{"formula": "Sr₃BaSSe₃", "sg": "Pmmm", "xc": "PET-MAD-S 1.6 (machine-learned potential)", "bulk modulus [GPa]": 45}
{"formula": "CuGaSeTe", "sg": "Cc", "xc": "PET-OMat-S (machine-learned potential)", "bulk modulus [GPa]": 53}
{"formula": "Be2SeS", "sg": "Imma", "xc": "PET-OMAD-S+D3(BJ) (machine-learned potential)", "bulk modulus [GPa]": 39}
{"formula": "InAlY₂O₆", "sg": "Cm", "xc": "PBEsol", "bulk modulus [GPa]": 164}
{"formula": "Ga₃NiRu₂Zr₃", "sg": "P6̄2m", "xc": "PET-OMat-S (machine-learned potential)", "bulk modulus [GPa]": 143}
{"formula": "Ca₂BaI₄Br₂", "sg": "C2", "xc": "PBEsol", "bulk modulus [GPa]": 19}
{"formula": "LiAg₂AsTe₄", "sg": "I4̄", "xc": "PBEsol", "bulk modulus [GPa]": 36}
{"formula": "CdPb₄STe₄", "sg": "R3m", "xc": "PET-OMat-S (machine-learned potential)", "bulk modulus [GPa]": 38}
{"formula": "Bi₂Fe", "sg": "I4/mcm", "xc": "HSE06", "remark": "doubtful", "bulk modulus [GPa]": 57}
{"formula": "WTa₂TiN₄", "sg": "P3m1", "xc": "PBEsol", "bulk modulus [GPa]": 348}
{"formula": "NaCuHgSnS4", "sg": "I-4", "xc": "MACE-MPA-0 (machine-learned potential)", "bulk modulus [GPa]": 44}
{"formula": "Cu₂ZrGe", "sg": "P6₃/mmc", "xc": "MACE-MPA-0 (machine-learned potential)", "bulk modulus [GPa]": 140}
{"formula": "W₃V₂Zr₂", "sg": "R3̄m", "xc": "SevenNet-0 (machine-learned potential)", "bulk modulus [GPa]": 194}
{"formula": "Al₆Ti₃Zr₂Hf", "sg": "C2/m", "xc": "PBEsol", "bulk modulus [GPa]": 116}
{"formula": "Lu2S2Te", "sg": "Immm", "xc": "PBEsol", "bulk modulus [GPa]": 51}
{"formula": "Zr₂BTe", "sg": "R3̄m", "xc": "PBEsol", "bulk modulus [GPa]": 124}